Calculated properties

Crystal & System & Method & Length of the breaking Si–F bond [Å] & Si–F Mayer BO (bond being broken) & Length of the breaking H–N bond [Å] & H–N Mayer BO (bond being broken) & Length of the forming Si–N bond [Å] & MBO(Si···N) for the bond being formed \\
\hline
gas-phase protonolysis TS for SiF2(NH2)2 + NH3 → SiF(NH2)3 + HF & singlet path & ωB97X-D3(BJ) & 2.27 & 0.31 & 1.22 & 0.55 & 1.82 & 0.89 \\